Simulation summary

crystal  system  functional  remark  log10 of the rate of crossing the barrier in s⁻¹ (from the gas at 1 Torr, per free site, 25 °C)  log10 of the rate of crossing the barrier in s⁻¹ (from the gas at 1 Torr, per free site, 250 °C)  log10 of the rate of crossing the barrier in s⁻¹ (from the gas at 1 Torr, per free site, 600 °C)
mono-H-terminated Si(111), one H per top-layer Si  etch step (*Si)SiH3 + HF(g) → *SiH + SiH3F(g) (HF breaking the last Si-Si back bond), 1.15 nm² supercell  transition-state theory on RPBE//r2SCAN+rVV10  r2SCAN+rVV10 missed its lab check on barriers  -23.1  -12.0  -6.1